According to r2SCAN+U, Cu2Co3O5 [P-3m1] (remark: the magnetic order is undecided) has a largest atomic moment of 2.32 μB, a magnetisation of 0.57 T, a size of the spin polarisation at Fermi level of 100 % and a lead of parallel spins over the best other order of 0.0 meV per magnetic atom.
At the r2SCAN+U level, MoSbO4 [Cc] shows a largest atomic moment of 0.53 μB, a magnetisation of 0.14 T and a lead of parallel spins over the best other order of 2 meV per magnetic atom.
At the r2SCAN+U+rVV10 level, FeSnSe2O6 [P-1] shows a largest atomic moment of 3.92 μB and a lead of parallel spins over the best other order of -130 meV per magnetic atom.
At the DFT-r2SCAN level, Y7Ge [C2/m] (remark: the magnetic order is undecided) shows a largest atomic moment of 0.31 μB, a magnetisation of 0.00 T and a size of the spin polarisation at Fermi level of 0.00 %.
At the DFT-r2SCAN level, ZnU2O6 [P321] shows a largest atomic moment of 0.92 μB, a magnetisation of 0.00 T and a lead of parallel spins over the best other order of -6 meV per magnetic atom.
According to DFT-HSE06, α-trititanium pentaoxide has a largest atomic moment of 0.69 μB, a magnetisation of 0.00 T and a lead of parallel spins over the best other order of -9 meV per magnetic atom.
At the DFT-r2SCAN level, CrGe4 [I4/mmm] (remark: the magnetic order is undecided) shows a largest atomic moment of 2.66 μB, a magnetisation of 0.35 T, a size of the spin polarisation at Fermi level of 16 % and a lead of parallel spins over the best other order of 2 meV per magnetic atom.
At the DFT-r2SCAN level, Co3Pt [P-6m2] shows a largest atomic moment of 2.03 μB, a magnetisation of 1.41 T, a size of the spin polarisation at Fermi level of 62 % and a lead of parallel spins over the best other order of 51 meV per magnetic atom. Measurements on Co3Pt (hexagonal, P63/mmc) find a saturation magnetisation of 1.38 T (298 K).
According to DFT-r2SCAN, Co3Cd3In4 [R-3m] (remark: the magnetic order is undecided) has a largest atomic moment of 1.69 μB, a magnetisation of 0.27 T, a size of the spin polarisation at Fermi level of 19 % and a lead of parallel spins over the best other order of 0.6 meV per magnetic atom.
At the DFT-r2SCAN level, Co2NiZnGa2 [P-3m1] shows a largest atomic moment of 1.05 μB, a magnetisation of 0.00 T, a size of the spin polarisation at Fermi level of 0.00 % and a lead of parallel spins over the best other order of -46 meV per magnetic atom.
According to r2SCAN+U, NiRuTaO6 [Cmmm] has a largest atomic moment of 1.67 μB, a magnetisation of 0.00 T and a lead of parallel spins over the best other order of -97 meV per magnetic atom.
At the r2SCAN+U level, lanthanum copper oxide [Cmce] shows a largest atomic moment of 0.60 μB, a magnetisation of 0.00 T and a lead of parallel spins over the best other order of -181 meV per magnetic atom. Experimentally, it has an ordered moment of 0.5 μB (for Cu, approximate value).
According to r2SCAN+rVV10, VAu5BeSb3 [P4/mmm] (remark: the magnetic order is undecided) has a largest atomic moment of 2.12 μB, a magnetisation of 0.00 T, a size of the spin polarisation at Fermi level of 0.00 % and a lead of parallel spins over the best other order of -1 meV per magnetic atom.
According to DFT-r2SCAN, RbTiCdAs2 [Cmmm] has a largest atomic moment of 0.58 μB, a magnetisation of 0.00 T and a lead of parallel spins over the best other order of -26 meV per magnetic atom.
At the r2SCAN+U level, SnV3O9 [Cc] (remark: the magnetic order is undecided) shows a largest atomic moment of 0.56 μB, a magnetisation of 0.06 T and a lead of parallel spins over the best other order of 1 meV per magnetic atom.
According to r2SCAN+rVV10, WFeBi2 [P3m1] (remark: the magnetic order is undecided) has a largest atomic moment of 2.98 μB, a magnetisation of 0.32 T, a size of the spin polarisation at Fermi level of 27 % and a lead of parallel spins over the best other order of 0.0 meV per magnetic atom.